Simulation summary

With r2SCAN+rVV10, we obtain for a (110)-oriented surface of C₁₂H₈N₄S₄Zn in C2/c, monoclinic (H-terminated, with S (out of CS), S, C (out of CS), S and C beneath, from the bulk band edges) an electron affinity of 2.81 eV.
Calculations on a (111)-oriented surface of H₆IrNa₂O₆ in P1̄, triclinic (terminated by 3 H, with 3 O beneath, from the bulk band edges) with HSE06 hybrid DFT yield an electron affinity of 2.21 eV.